Calculations on chalcopyrite copper aluminum disulfide (ε = +3% along [001], all other strain components zero) with DFT-r2SCAN yield a mean distance to the nearest neighbour of 2.296 Å, a shortest distance from Cu to its first shell of neighbours of 2.332 Å and a longest distance from Cu to its first shell of neighbours of 2.332 Å.
Calculations on SnCdS2 in P3m1 (on the lattice of SnHgS2) with DFT-r2SCAN yield a mean distance to the nearest neighbour of 2.820 Å and a mean distance from the Cd site to its 10 nearest neighbours of 3.642 Å.